crystal & symmetry & theory & surface energy [J/m2] \\
\hline
(111)-oriented Pd5AgP surface & P4/mmm, #123 & r²SCAN & 1.4 \\